[DFT-r2SCAN] InGaZnO₄ in a low-density amorphous state at 5.24 g/cm³, O atom (bonded to 3 In; 3.46 Å from the defect) at interstitial H (charge -1; as a hydroxyl; nearest metals Zn at 2.5 Å, In at 2.5 Å, In at 2.6 Å, Zn at 2.6 Å and In at 3.6 Å) (remark: not checked against measurements; a learned potential made the glass; metals trap two of the electrons, and in HSE06 such forms are almost never as stable as charge +1; includes a lasting rearrangement of the glass; without the cell's charged background, about 0.2 eV higher per unit of positive charge; with the core hole its sign may differ): initial-state contribution to the O 1s binding energy shift from the average over O atoms in the defect-free film = 0.05 eV, O 1s BE shift (initial state only, same atom, defective minus pristine) = 0.11 eV